namansilite (MnNaO6Si2), Ni_Mn defect, 1 in every 4 substituted | r2SCAN+rVV10 | theoretical largest energy gap near the Fermi level 0.955 eV | theoretical ε(lowest unoccupied) − ε(highest occupied) 0.955 eV
Mn3O6W (space group R3, #146), neutral Vac_Mn defect (site 2 of 3), 40-atom simulation cell | TASK | theoretical largest energy gap near the Fermi level 1.163 eV | theoretical ε(lowest unoccupied) − ε(highest occupied) 1.163 eV
ordered Si0.5Ge0.5 (space group P-4m2, #115) | r²SCAN | theoretical largest energy gap near the Fermi level 0.581 eV | theoretical ε(lowest unoccupied) − ε(highest occupied) 0.581 eV; vs lab value: Si0.5Ge0.5 (alloy, amorphous): optical gap = 1.45 eV (film, hydrogenated a-Si,Ge:H, about 50 at.% Ge, glow discharge, Tauc plot)
Al2GaIn3N6 (space group R3, #146) | HSE06 | theoretical largest energy gap near the Fermi level 1.967 eV | theoretical ε(lowest unoccupied) − ε(highest occupied) 1.967 eV
molybdenum trioxide (space group P1, #1), neutral Vac_Mo defect (site 3 of 4), 32-atom simulation cell | AM05 (remark: doubtful) | theoretical largest energy gap near the Fermi level 0.669 eV; vs lab value: undoped MoO3 (α, orthorhombic): band gap = 3.0 eV (bulk, approximate value)
In5AlAs6 (space group P31m), neutral As vacancy (site 1 of 3), 36-atom cell | HSE06 | theoretical largest energy gap near the Fermi level 0.610 eV | theoretical ε(lowest unoccupied) − ε(highest occupied) 0.000 eV
RbKAg2Te2 (space group P-3m1) | LDA | theoretical largest energy gap near the Fermi level 0.305 eV | theoretical ε(lowest unoccupied) − ε(highest occupied) 0.305 eV
I2O8U (space group P2_1/c, #14), S_O defect (site 2 of 4), 1 in every 32 substituted | HSE06 | theoretical largest energy gap near the Fermi level 3.050 eV | theoretical ε(lowest unoccupied) − ε(highest occupied) 3.050 eV
α-strontium metasilicate (space group C2/c, #15), Co_Si defect (site 2 of 2), 1 in every 6 substituted | HSE06 (remark: doubtful) | theoretical largest energy gap near the Fermi level 2.575 eV
calcium hafnate (space group Cmcm, #63) | HSE06 | theoretical largest energy gap near the Fermi level 5.641 eV | theoretical ε(lowest unoccupied) − ε(highest occupied) 5.641 eV
Ge2Si (space group Pmm2, #25), neutral Si_Ge defect (site 8 of 8), 48-atom simulation cell | evGW0@r2SCAN | theoretical largest energy gap near the Fermi level 0.642 eV | theoretical ε(lowest unoccupied) − ε(highest occupied) 0.642 eV
AlGa3N6Sc2 (space group P2/m, #10), neutral Vac_Ga defect (site 2 of 2), 24-atom simulation cell | B1WC (remark: doubtful: the moment doesn't fit the electron count, so bands are partly filled on this k-mesh) | theoretical largest energy gap near the Fermi level 1.789 eV | theoretical ε(lowest unoccupied) − ε(highest occupied) 0.000 eV | total magnetization of the cell 2.25 Bohr magnetons | largest single-site spin moment (m_max) 0.271 Bohr magnetons